First-principles data

According to transition-state theory on r2SCAN+rVV10, the reaction Si-N + HF → Si-F + H-N of one molecule with one Si-N bond in amorphous SiCN:H dielectric whose H atomic fraction is 39% (represented by Si₃₆N₂₂C₂₈H₅₄) (one representative bond, d(Si–N) = 1.72 Å, attacked Si bound to 3 N + 1 C, leaving N to 1 H + 2 Si, angles to the bond at N = 118°, 128°) (remark: not checked against measurements; the glass is a bond-switching model; other bonds change too; the highest of 3 saddles; rough, as the saddle's unstable mode wasn't resolved; a higher saddle may lie on the way; no tunnelling or back reaction) has a log10 prefactor (s⁻¹, incl. ZPE term, 900 °C) of 10.7.

At the transition-state theory on r2SCAN+rVV10 level, the reaction Si-O + H2S → Si-SH + H-O of one molecule with one Si-O bond in amorphous SiO₂ network (one scissile bond of 1.64 Å selected for a low-lying transition state, with 4 O around the target Si and 2 Si around the leaving O, whose other bond is at 128° to it) (remark: not checked against measurements; a learned potential made the glass; no tunnelling or back reaction) shows a log10 prefactor (s⁻¹, incl. ZPE term, 900 °C) of 12.7.

According to transition-state theory on r2SCAN+rVV10, the reaction Si-O + HBr → Si-Br + H-O of one molecule with one Si-O bond in organosilica glass (SiCOH) with Si:CH3 = 3:2 (model composition Si₂₇C₁₈O₄₅H₅₄) (single typical site: bond length 1.62 Å, Si under attack with 4 O neighbors, departing O with 2 Si neighbors and a bond angle of 139°) (remark: not checked against measurements; the glass is a bond-switching model; rough, as the saddle's unstable mode wasn't resolved; no tunnelling or back reaction) has a log10 prefactor (s⁻¹, incl. ZPE term, 900 °C) of 11.6.

According to transition-state theory on r2SCAN+rVV10, the reaction Si-H + HBr → Si-Br + H2 of one molecule with one Si-H bond in hydrogenated amorphous silicon nitride (a-SiN:H, 20 at.% H, Si₄₄N₆₂H₂₆ supercell) (single site chosen for low TS energy, bond length: 1.48 Å, attacked Si coordination: H 1.48 Å, N 1.72 Å, N 1.73 Å, N 1.75 Å, leaving H coordination: 1 Si) (remark: not checked against measurements; the glass is a bond-switching model; no tunnelling or back reaction) has a log10 prefactor (s⁻¹, incl. ZPE term, 25 °C) of 13.4, a log10 of the first-order rate constant in s⁻¹ at 400 °C for a molecule adjacent to the bond of 2.2, a log10 per-bond rate (s⁻¹, equilibrated with 1 bar of gas, 400 °C) of 0.3, a log10 prefactor (s⁻¹, incl. ZPE term, 400 °C) of 13.4, a log10 of the first-order rate constant in s⁻¹ at 900 °C for a molecule adjacent to the bond of 7.1 and a log10 per-bond rate (s⁻¹, equilibrated with 1 bar of gas, 900 °C) of 3.1.

At the transition-state theory on r2SCAN+rVV10 level, the reaction Si-F + H2O → Si-OH + HF of one molecule with one Si-F bond in FSG dielectric (SiOF) with [F] = 7 at.% (Si₃₆F₈O₆₈) (attack at Si bearing 1 F and 3 O, leaving F attached to 1 Si, at one 1.58 Å bond selected for a low-energy TS) (remark: not checked against measurements; the glass is a bond-switching model; no tunnelling or back reaction) shows a log10 prefactor (s⁻¹, incl. ZPE term, 25 °C) of 14.2, a log10 of the first-order rate constant in s⁻¹ at 400 °C for a molecule adjacent to the bond of 10.5, a log10 per-bond rate (s⁻¹, equilibrated with 1 bar of gas, 400 °C) of -0.2, a log10 prefactor (s⁻¹, incl. ZPE term, 400 °C) of 13.4, a log10 of the first-order rate constant in s⁻¹ at 900 °C for a molecule adjacent to the bond of 11.5 and a log10 per-bond rate (s⁻¹, equilibrated with 1 bar of gas, 900 °C) of 1.9.

At the transition-state theory on r2SCAN+rVV10 level, the reaction Si-CH3 + H2O → Si-OH + CH4 of one molecule with one Si-CH3 bond in hydrogenated amorphous silicon carbide (a-SiC:H, 42 at.% H, Si₄₀C₄₄H₆₀ cell) (local environment of one bond selected as typical: 1.88 Å long, 1 H and 3 C on the attacked Si, 3 H and 1 Si on the outgoing C, whose other bonds lie at 109°, 111° and 115° to it) (remark: not checked against measurements; the glass is a bond-switching model; no tunnelling or back reaction) shows a log10 prefactor (s⁻¹, incl. ZPE term, 25 °C) of 14.0, a log10 of the first-order rate constant in s⁻¹ at 400 °C for a molecule adjacent to the bond of -4.2, a log10 per-bond rate (s⁻¹, equilibrated with 1 bar of gas, 400 °C) of -12.0, a log10 prefactor (s⁻¹, incl. ZPE term, 400 °C) of 13.0, a log10 of the first-order rate constant in s⁻¹ at 900 °C for a molecule adjacent to the bond of 2.8 and a log10 per-bond rate (s⁻¹, equilibrated with 1 bar of gas, 900 °C) of -4.5.

According to transition-state theory on r2SCAN+rVV10, the reaction Si-C + H2O → Si-OH + H-C of one molecule with one Si-C bond in amorphous SiOCN with 11 at.% H (Si₄₀O₄₀N₁₈C₁₀H₁₄ model) (one representative bond, r = 1.86 Å, attacked atom Si (neighbors O ×2, N ×1, C ×1), leaving atom C (neighbors H ×2, Si ×2, angles to the bond 109°/110°/112°)) (remark: not checked against measurements; the glass is a bond-switching model; no tunnelling or back reaction) has a log10 prefactor (s⁻¹, incl. ZPE term, 25 °C) of 13.9, a log10 of the first-order rate constant in s⁻¹ at 400 °C for a molecule adjacent to the bond of -5.1, a log10 per-bond rate (s⁻¹, equilibrated with 1 bar of gas, 400 °C) of -6.8, a log10 prefactor (s⁻¹, incl. ZPE term, 400 °C) of 12.7, a log10 of the first-order rate constant in s⁻¹ at 900 °C for a molecule adjacent to the bond of 2.1 and a log10 per-bond rate (s⁻¹, equilibrated with 1 bar of gas, 900 °C) of -1.7.

At the transition-state theory on r2SCAN+rVV10 level, the reaction Si-O + H2O → Si-OH + H-O of one molecule with one Si-O bond in borophosphosilicate glass with three B and two P to 14 Si (modelled as Si28B6P4O75) (at one 1.61 Å bond picked as typical, with the attacked Si bonded to 4 O, and the leaving O to 2 Si at an angle of 144° to the bond) (remark: not checked against measurements; the glass is a bond-switching model; other bonds change too; includes the molecule's move from another atom, where it may react more easily; no tunnelling or back reaction) shows a log10 prefactor (s⁻¹, incl. ZPE term, 25 °C) of 14.5, a log10 of the first-order rate constant in s⁻¹ at 400 °C for a molecule adjacent to the bond of -1.6, a log10 prefactor (s⁻¹, incl. ZPE term, 400 °C) of 14.0, a log10 of the first-order rate constant in s⁻¹ at 900 °C for a molecule adjacent to the bond of 4.9 and a log10 prefactor (s⁻¹, incl. ZPE term, 900 °C) of 13.9.